Simulation summary

We ran HSE on a (110)-oriented surface of Hf2NiC (space group Cmcm) (6.5 Å thick film) and found that its work function is 3.20 eV.
We ran DFT-LDA on a neutral La-on-Lu antisite (site 1 of 2) in La3LuO6 (space group R-3) (40-atom cell, from the pure elements) (remark: doubtful: it includes the strain energy of another functional's geometry) and found that its formation energy is 0.13 eV.
When a (11-20)-oriented surface of Ba2PtAl2 (space group R-3m) (8.6 Å thick film) is calculated with r²SCAN (remark: doubtful: it includes the strain energy of another functional's geometry), the surface energy is 0.66 J/m2.
When a neutral vacancy on the germanium sublattice (site 3 of 12) in ordered Ge0.75Si0.25 (space group Pm) (64-atom simulation cell, Si-rich chemical potentials) is calculated with vdW-DF2 (remark: doubtful: it includes the strain energy of another functional's geometry), the formation energy is 1.48 eV.
When HfTaC2 (space group P4/nmm) is calculated with r²SCAN-L, the density of states within about 0.2 eV of the Fermi level is 0.269 states/eV per atom.
We ran HSE on Fe3AlSi2 (space group P4/mmm) and found that its density of states within about 0.4 eV of the Fermi level is 0.198 states/eV per atom.
We ran WC on Hf4TaNb2C7 (space group Cm) and found that its density of states within about 0.4 eV of the Fermi level is 0.270 states/eV per atom.
When MgGa6Al (space group P4/mmm) is calculated with rSCAN, the density of states within about 0.4 eV of the Fermi level is 0.350 states/eV per atom.
We ran GGA-PBEsol on the (110) surface of Sc4HfRu (space group P4/mmm) (9.0 Å film) and found that its density of states within about 0.2 eV of the Fermi level is 1.288 states/eV per atom.
When Mg5Au3 (space group I4/mcm) is calculated with r²SCAN-L, the density of states within about 0.4 eV of the Fermi level is 0.273 states/eV per atom.
When a nickel-for-copper substitution in AgCu4Bi (space group F-43m) (sublattice concentration 1/16) is calculated with r²SCAN, the substitution energy is 0.22 eV.
We ran GGA-PBEsol on a (100)-oriented surface of LaPtPdAl2 (space group P4/nmm) (8.7 Å thick film) and found that its calculated band gap is 0.00 eV.
We ran GGA-PBEsol on Cd4Si3GeP4As4 (space group P1) and found that its electron effective mass is 0.09 m_e.
When BaPtAuBi2 (space group P2_1/m) is calculated with HSE (remark: doubtful: it includes the strain energy of another functional's geometry), the formation energy is -0.69 eV/atom.
When neutral scandium on the silver site in La2ScAg (space group P4mm) (32-atom supercell, referenced to the pure elements) is calculated with r²SCAN, the formation energy is 0.96 eV.
When the (100) surface of BaPt2GeBi (space group P21/m) (14.3 Å film) is calculated with HISS, the calculated band gap is 0.00 eV.